Calculated properties

[r2SCAN meta-GGA] Fe₃InAl₂ intermetallic (space group #123): DOS near EF (about ±0.2 eV) = 0.397 states/eV per atom, spin polarization P close to the Fermi level = -39.49 %, highest spin moment of any atom = 2.793 μB
[vdW-DF-cx] ZrRuZn2 (space group P4/mmm): DOS near EF (about ±0.2 eV) = 0.589 states/eV per atom, Fermi velocity averaged over the Fermi surface = 4.851 10⁵ m/s
[r2SCAN meta-GGA] Ti3HfC2N2 (space group Cmmm), on the lattice of Ti3NbC2N2: DOS near EF (about ±0.2 eV) = 0.303 states/eV per atom
[r2SCAN meta-GGA] Mo₃Cr intermetallic (space group #71), biaxial ε∥ = +1%, (001) plane: DOS near EF (about ±0.2 eV) = 0.621 states/eV per atom, Fermi velocity averaged over the Fermi surface = 6.342 10⁵ m/s, elastic strain energy = 3.860 meV per atom, average in-plane stress (tensile positive) = 3.978 GPa
[r2SCAN meta-GGA] tin germanide SnGe₂ (space group #164), biaxial ε∥ = +0.5%, (0001) plane: DOS near EF (about ±0.2 eV) = 0.040 states/eV per atom, elastic strain energy = 0.572 meV per atom, average in-plane stress (tensile positive) = 0.672 GPa
[BEEF-vdW] CuAl intermetallic (space group #221): DOS near EF (about ±0.2 eV) = 0.349 states/eV per atom, Fermi velocity averaged over the Fermi surface = 9.006 10⁵ m/s
[rVV10] Sn₃Se₄Te₂ (space group #156), under 3 GPa pressure (remark: doubtful: it relaxed to a cell whose proportions differ from the given one's by over 8%): DOS near EF (about ±0.2 eV) = 0.475 states/eV per atom
[DFT-LDA] SrZn₂Al₂ intermetallic (space group #139), in the LaZn₂Al₂ lattice: DOS near EF (about ±0.2 eV) = 0.364 states/eV per atom